Computed values

Q: What does DFT-r2SCAN give for TlNbTe2 [P-3m1]?
A: The mean atomic volume is 28.3 Å³/atom.

Task: estimate the r2SCANh result for KLiZnCl4 [I-4].
Answer: mean atomic volume 26.4 Å³/atom

Task: estimate the DFT-PBE result for ThAsO [P4/nmm].
Answer: mean atomic volume 19.3 Å³/atom

Q: What does DFT-r2SCAN give for tetragonal Ra9Pr4W11O48 [P-4]?
A: The mean atomic volume is 17.0 Å³/atom.